ZnIn2SnP4 (space group I-42m)
functional: DFT (r2SCAN)
formation energy: -0.32 eV per atom

Hg3ZnS3Se (space group Pm)
functional: DFT (r2SCAN)
volume: 25.0 Å³ per atom

ZrSiC2 (space group P63mc)
functional: PET-OMAD-S (machine-learned potential)
elastic constant C44: 27.91 GPa
Poisson's ratio (Hill average): 0.348
longitudinal speed of sound in a polycrystal: 7.138 km/s
transverse speed of sound in a polycrystal: 3.450 km/s
elastic Debye temperature: 487.9 K

Ru3Sb (space group P63/mmc)
functional: SevenNet-0 (machine-learned potential)
remark: without LO-TO splitting
highest zone-center phonon: 184 cm⁻¹

CsCuC2 (space group P4/mmm)
functional: SevenNet-l3i5 (machine-learned potential)
formation energy: 0.19 eV per atom

RbCaSbI6 (space group P312)
functional: DFT (r2SCAN)
formation energy: -1.33 eV per atom

B-type Sc2O3 (space group C2/m), -0.75% uniaxial strain along [001]
functional: rigid-ion Morse (force field)
energy relative to the unstrained cell: 0.656 meV/atom
uniaxial stress, positive in tension: -2.424 GPa

Sc3TaO (space group Pm-3m)
functional: hybrid DFT (HSE06)
remark: doubtful: it includes the strain energy of another functional's geometry
formation energy: -1.03 eV per atom